DFT-r2SCAN gives Si dangling bond with two Si and one O back bonds near the interface of Si(001) with a HfO2/SiO2 stack (0.6 Å into the Si from interface 1, the upper (001) face of Si against SiO2, total charge 0, reaction: Si-H + H2O → Si-OH + H2) (remark: one path at one site in one model; the products have a lower arrangement; not checked against measurements) an energy of the final state relative to the neutral passivated site alone and H2O in the gas of 0.19 eV.

HISS gives a Ga DB backed by three N atoms near the Al0.25Ga0.75N(0001)/Al2O3 interface (0.9 Å into the Al0.25Ga0.75N from interface 1, the Ga face, (0001), of Al0.25Ga0.75N against Al2O3, total charge 0, reaction: Ga-H + H2O → Ga-OH + H2) (remark: one path at one site in one model; the products have a lower arrangement; not checked against measurements) an energy of the final state relative to the neutral passivated site alone and H2O in the gas of 0.58 eV.

DFT-r2SCAN gives a Si dangling bond (backed by three Si, a model of the Pb1 centre) near the interface of Si4O5N2 on Si(001) (1.0 Å into the Si from interface 2, total charge 0, reaction: Si-H + H2O → Si-OH + H2) (remark: one path at one site in one model; the bonds that change differ from those named; the products have a lower arrangement; not checked against measurements) an energy of the final state relative to the neutral passivated site alone and H2O in the gas of 0.35 eV.

DFT-r2SCAN predicts that dangling bond on a silicon atom with two Si and one O nearest neighbors, in the vicinity of the SiO2/Si(001) interface (1.2 Å into the Si from interface 1, total charge 0, reaction: Si-H + H2O → Si-OH + H2) (remark: one path at one site in one model; the products have a lower arrangement; not checked against measurements) has an energy of the final state relative to the neutral passivated site alone and H2O in the gas of -0.27 eV.

RPBE gives a germanium dangling bond back-bonded to three germanium atoms near the interface of GeO2 with Ge(001) (0.9 Å into the Ge from interface 1, total charge 0, reaction: Ge-H + H2O → Ge-OH + H2) (remark: one path at one site in one model; the products have a lower arrangement; not checked against measurements) an energy of the final state relative to the neutral passivated site alone and H2O in the gas of 1.48 eV.

RPBE predicts that a near-interface dangling-bond defect on a Si atom bonded to three C atoms, in SiO2 on the polar (0001)/(000-1) surfaces of 4H-SiC (0.8 Å into the 4H-SiC from interface 1, the Si face, (0001), of 4H-SiC against SiO2, total charge 0, reaction: Si-Cl + H2O → Si-OH + HCl) (remark: one path at one site in one model; an end point may not be fully relaxed; the path dips below its end; not checked against measurements) has an energy of the final state relative to the neutral passivated site alone and H2O in the gas of 0.47 eV.

DFT-r2SCAN predicts that a near-interface Si dangling bond with three O back-bonds at SiO2/Si-strained Si0.75Ge0.25(001) (3.6 Å into the amorphous SiO2 from interface 2, total charge 0, reaction: Si-H + H2O → Si-OH + H2) (remark: one path at one site in one model; the products have a lower arrangement; not checked against measurements) has an energy of the final state relative to the neutral passivated site alone and H2O in the gas of -0.78 eV.

HISS gives a gallium dangling bond back-bonded to three nitrogen atoms near the interface of SiO2 on polar GaN faces (0.7 Å into the GaN from interface 1, the Ga face, (0001), of GaN against SiO2, total charge 0, reaction: Ga-H + H2O → Ga-OH + H2) (remark: one path at one site in one model; an end point may not be fully relaxed; the path dips below its end; not checked against measurements) an energy of the final state relative to the neutral passivated site alone and H2O in the gas of 0.60 eV.